DFT results

[r2SCAN+U and PBEsol+U] In3VO6 (space group R-3): strongest infrared line = 399 cm-1, strongest infrared line's intensity = 1760 km/mol, total infrared intensity = 7390 km/mol, highest polar longitudinal frequency = 636 cm-1
[r²SCAN] Hf2CN4 (space group P-3m1, No. 164): volume = 12.3 Å³ per atom
[r2SCAN+rVV10] Ba3As2O (space group Pbam), at 300 K: lattice thermal conductivity = 0.98 W/(m K), isotopically pure lattice thermal conductivity = 0.99 W/(m K), lattice thermal conductivity in 100 nm grains = 0.87 W/(m K), lattice thermal diffusivity = 0.71 mm²/s, isochoric heat capacity = 1.39 MJ/(m³ K), heat capacity weighted anharmonic linewidth percent of frequency = 3.6
[HSE06 + spin-orbit coupling] CdSrGe (space group Pnma, No. 62): undoped Seebeck coefficient with scattering by density of states (300 K) = 27 μV/K, undoped Seebeck coefficient with scattering by density of states (600 K) = 21 μV/K, undoped Seebeck coefficient with scattering by density of states (900 K) = 21 μV/K
[r2SCAN+U] CrGaCu2O4 (space group P-3m1, No. 164): highest phonon frequency = 762 cm-1, mean phonon frequency = 364 cm-1, Debye temperature of the mean phonon frequency = 698 K, widest phonon gap = 17 cm-1, zero point energy = 67.7 meV/atom, isochoric specific heat at 298 K = 0.481 J/(g K)
[r²SCAN] Al5IrY (space group P4/mmm, No. 123): phonon energy below which half of the resistivity at 77 K lies = 16 meV
[PBEsol + spin-orbit coupling] Sn2Y (space group Cmcm, No. 63): plasma energy (a) = 4.7 eV, plasma energy (b) = 4.4 eV, plasma energy (c) = 5.6 eV
[HSE06 + spin-orbit coupling] TiSc2O5 (space group Cmc21, No. 36), electron carriers: Seebeck coefficient at 600 K (doping 1e+18 per cm³) = -780 μV/K, Seebeck coefficient at 600 K (doping 1e+19 per cm³) = -582 μV/K, Seebeck coefficient at 600 K (doping 1e+20 per cm³) = -384 μV/K, Seebeck coefficient at 600 K (doping 1e+21 per cm³) = -188 μV/K